HSE06-D3(BJ)//r²SCAN+rVV10 run on fluorinated (-111)-oriented slab of monoclinic HfO2 with 18.3 × 10¹⁴ fluorine atoms per cm², reaction Hf* + 4 F* + Ga(NMe2)3(g) → Hf vacancy + HfF3(NMe2)(g) + GaF(NMe2)2(g) at a top Hf atom (originally bonded to already come out onto the surface, 6.3 Å from its site, and has 6 F), in a rebuilt form of the surface, 1.31 nm² cell (remark: r2SCAN+rVV10 missed its lab check on which materials etch; the surface has many rebuilt forms, and lower ones may exist; the surface is metastable, as it has a lower form) finished: overall reaction energy per atom removed = 3.00 eV
RPBE//r²SCAN+rVV10 run on fluorinated w-ZnO(10-10) (11.9 F/nm²), reaction Zn* + 2 F* + 2 CH4(g) → Zn vacancy + Zn(CH3)2(g) + 2 HF(g) at a top Zn atom (originally bonded to 4 F and 1 O), 1.34 nm² cell (remark: r2SCAN+rVV10 missed its lab check on which materials etch; the surface is metastable, as it has a lower form) finished: overall reaction energy per atom removed = 3.10 eV
rev-vdW-DF2//r²SCAN+rVV10 run on (10-14) NiCl2, reaction Ni* + 2 Cl* + HI(g) → Ni vacancy + NiClI(g) + HCl(g) at a top Ni atom (originally bonded to 5 Cl), 1.44 nm² cell (remark: r2SCAN+rVV10 missed its lab check on which materials etch) finished: overall reaction energy per atom removed = 2.48 eV
ωB97M-V//r²SCAN+rVV10 run on F-terminated α-Al2O3(0001) (10.2 F/nm²), reaction Al* + 3 F* + 3 H2(g) → Al vacancy + AlH3(g) + 3 HF(g) at a top Al atom (originally bonded to 3 F and 3 O), in a rebuilt form of the surface, 1.37 nm² cell (remark: r2SCAN+rVV10 missed its lab check on which materials etch; the starting site has a lower form; the surface has many rebuilt forms, and lower ones may exist) finished: overall reaction energy per atom removed = 9.63 eV
HSE06-D3(BJ)//r²SCAN+rVV10 run on fluorinated bixbyite In2O3(111) with 3.4 F/nm², reaction In* + 3 F* + 3 CH4(g) → In vacancy + In(CH3)3(g) + 3 HF(g) at a top In atom (originally bonded to 3 O and 3 F), 1.78 nm² cell (remark: r2SCAN+rVV10 missed its lab check on which materials etch) finished: overall reaction energy per atom removed = 8.47 eV
ωB97M-V//r²SCAN+rVV10 run on bulk AlF3 (space group R-3c), etch reaction AlF3(s) + en(g) → AlF3(en)(g) (en = ethylenediamine) (remark: only r2SCAN+rVV10 has a lab check's verdict) finished: overall reaction energy per atom removed = 1.15 eV
HSE06-D3(BJ)//r²SCAN+rVV10 run on fluorinated (-111)-oriented slab of monoclinic ZrO2 with 18.0 × 10¹⁴ fluorine atoms per cm², reaction Zr* + 4 F* + 3 SiBr4(g) → Zr vacancy + ZrFBr3(g) + 3 SiFBr3(g) at a top Zr atom (originally bonded to already come out onto the surface, 6.4 Å from its site, and has 6 F), in a rebuilt form of the surface, 1.33 nm² cell (remark: r2SCAN+rVV10 missed its lab check on which materials etch; the surface has many rebuilt forms, and lower ones may exist; the surface is metastable, as it has a lower form) finished: overall reaction energy per atom removed = 1.58 eV
r²SCAN+rVV10 run on fluorinated bixbyite Y2O3(111), with 3.1 F per nm², reaction Y* + 3 F* + 2 Hacac(g) → Y vacancy + YF(acac)2(g) + 2 HF(g) at a top Y atom (originally bonded to 3 O and 3 F), 1.94 nm² cell (remark: this method missed its lab check on which materials etch) finished: overall reaction energy per atom removed = 7.53 eV